Computed values

HISS gives the complex formed by interstitial H and interstitial H in beta-Si3N4 in P63/m, No. 176 (net spin 0 μB at charge +2 and 1 μB at charge +1) (remark: one charge is never the lowest (negative U); the pair isn't bound at some charges; one vibration describes it poorly; such values missed their lab check) a HR factor, q = +2, starting at the q = +1 geometry of 34, an accepting-mode phonon energy ħΩ for charge state +2, along the +2/+1 configuration coordinate of 142 meV and an accepting-mode phonon energy ħΩ for charge state +1, along the +2/+1 configuration coordinate of 82 meV.
r²SCAN gives Au on Ga's site in beta-Ga2O3 in C2/m (on the Ga site with 6 O neighbours at a mean 2.00 Å, net spin 1 μB at charge -1 and 0 μB at charge -2) (remark: it has rearranged away from the named sites; one vibration describes it poorly; such values missed their lab check) a HR factor, q = -1, starting at the q = -2 geometry of 100, an accepting-mode phonon energy ħΩ for charge state -1, along the -1/-2 configuration coordinate of 12 meV and an accepting-mode phonon energy ħΩ for charge state -2, along the -1/-2 configuration coordinate of 13 meV.
HSE06 predicts that the complex formed by a Si atom occupying a Hf lattice site and a Si atom occupying a Hf lattice site in monoclinic HfO2 in P21/c, No. 14 (net spin 0 μB at charge -2 and 1 μB at charge -3, in a metastable form at charge -2) (remark: a lower electronic state was found; one charge is never the lowest (negative U); the pair isn't bound at some charges; one vibration describes it poorly; from an extrapolated curve; such values missed their lab check) has a HR factor, q = -3, starting at the q = -2 geometry of 63.